Calculations on Si (silicon) in I4/mmm (initial symmetry I4/mmm) with RPBE (remark: doubtful: it includes the strain energy of another functional's geometry) yield an E − E(diamond structure) of 610.2 meV atom⁻¹.
With non-SCC DFTB (tight binding), we obtain for 4H diamond (carbon) an E − E(diamond structure) of 12.71 meV atom⁻¹.
With LDA, we obtain for Sn in Ia-3 (remark: doubtful: it includes the strain energy of another functional's geometry) an E − E(diamond structure) of 63.49 meV atom⁻¹.
With PBE, we obtain for Ge in C2/m (remark: doubtful: it includes the strain energy of another functional's geometry) an E − E(diamond structure) of 298.5 meV atom⁻¹.